First-principles data

| formula | case | method | remark | initial-state Zn 1s binding-energy shift (relative to its element's mean in the defect-free film) [eV] | initial-state Zn 1s binding-energy shift (relative to the same atom without the defect) [eV] |
|---|---|---|---|---|---|
| amorphous InGaZnO4 | Zn atom (bonded to 5 O; to 4 O without the defect; 3.83 Å from the defect) at an O vacancy holding two H (charge 0; as two H on metals; the missing O was bonded to 3 In and 1 Zn; nearest metals In at 2.1 Å, In at 2.3 Å, Zn at 2.3 Å, In at 2.4 Å and Zn at 2.9 Å) | DFT-r2SCAN | not checked against measurements; a learned potential made the glass; includes a lasting rearrangement of the glass; with the core hole its sign may differ | 0.01 | -0.44 |